DFT results

r2SCAN predicts that the Cu(Ag) defect (site 3 of 3) in ZrAg5 (P4/mmm) (on 1 of 20 sublattice sites) has a substitution energy of 0.2 eV.

LDA gives LaFe2Si (R3m) a magnetization M of 0.5 Bohr magnetons per atom.

PBEsol gives the Ta(Cm) defect in CmO2 (Fm-3m) (on 1 of 8 sublattice sites) (remark: doubtful) a substitution energy of -0.4 eV.

r2SCAN gives Y3LuN2Bi2 (Imma) an avg. NN distance (Lu) of 2.152 angstrom.

PET-OMat-S (machine-learned potential) gives the Cd(Zn) defect in Sc4AuZnGa2 (R-3m) (on 1 of 4 sublattice sites) a substitution energy of 0.3 eV.

PET-OMat-S (machine-learned potential) gives Sc4Co6InGa (P-3m1) a ΔE_f of -0.3 eV/atom.

HSE06 predicts that the Bi(Si) defect in Cu2SiS3 (Cmc2_1) (on 1 of 6 sublattice sites) (remark: doubtful: it includes the strain energy of another functional's geometry) has a substitution energy of 2.8 eV.

HSE06 gives BaCaZnAs2 (Cmc21) a theoretical electronic band gap of 1.1 eV.

PBEsol predicts that the (001) surface of Ti5MnPt6 (Immm) (5.9 Å film) (remark: doubtful) has a density of electronic states g(E) within roughly 0.2 eV on either side of the Fermi level of 1.042 states/eV per atom, a spin polarization near E_F of -6.22 % and a largest atomic spin magnetic moment of 2.416 μ_B.

PBEsol predicts that S substituting for Se in Pd5Se2 (P-1) (1 in 8) has a density of electronic states g(E) within roughly 0.4 eV on either side of the Fermi level of 0.638 states/eV per atom.

PBEsol gives the (100) facet of ScZr2Au6 (C2/m) (d_slab = 8.6 Å) an electron work function of 3.8 eV.

HISS predicts that the Br(S) defect (site 2 of 4) in RbVP2S7 (C2) (on 1 of 28 sublattice sites) has a total spin magnetic moment of the cell of 9 μ_B and a largest atomic spin magnetic moment of 2.528 μ_B.

LDA predicts that the In(Te)⁰ defect in In2STe2 (Fdd2) (30-atom supercell, referenced to the pure elements) (remark: doubtful: it includes the strain energy of another functional's geometry) has an E_f of 1.3 eV.

HSE06 gives Ti3WRu2 (P4/mmm) (remark: doubtful: it includes the strain energy of another functional's geometry) a ΔE_f of -0.6 eV/atom.

LDA predicts that AgGaSn2 (P4/mmm) has a density of electronic states g(E) within roughly 0.4 eV on either side of the Fermi level of 0.387 states/eV per atom.

r2SCAN gives the Br(S) defect (next to 2 Cd and 2 Zn) in Cd3Zn3S2Se4 (Pm) (on 1 of 4 sublattice sites) a cell length a of 7.199 angstrom, a b of 4.131 angstrom, a cell length c of 10.24 angstrom, a ⟨d⟩ from the doped site to its 4 NNs of 2.755 angstrom and a ΔV_atom/V_atom of 3.525 %.